Simulation summary

Q: What does r2SCAN give for O interstitial near the amorphous HfO2/amorphous Al2O3 interface (1.8 Å into the amorphous HfO2 from interface 1, bonded to 2 Al + 1 O at charge +2, bonded to 4 Al at charge -2) (remark: one site in one model; shallow levels aren't counted; the defect moves or rebonds away from this site; its depth differs with its charge)?
A: The stable charge with the Fermi level at the VBM of amorphous HfO2 is 0.00 e and the stable charge with the Fermi level at the CBM of amorphous HfO2 is -2 e.

Q: What does HSE06 give for a regular O atom (as a self-trapping site) near the interface of amorphous HfO2 on amorphous SiO2 (0.6 Å into the amorphous HfO2 from interface 2, at a site bonded to 1 Hf + 1 Si) (remark: one site in one model; shallow levels aren't counted)?
A: The stable charge with the Fermi level at the VBM of amorphous HfO2 is 1 e and the stable charge with the Fermi level at the CBM of amorphous HfO2 is 0.00 e.